Crystal & Space group & Case & Functional & Electron affinity χ [eV] \\
\hline
tetragonal BaO$_2$(110) surface & I4/mmm & outermost layer BaO$_2$, subsurface BaO$_2$, from the bulk band edges & r2SCAN & 0.85 \\
monoclinic RhSiTe(001) surface & P2$_1$/c & outermost layer Te, subsurface Si, from the bulk band edges & r2SCAN & 4.46 \\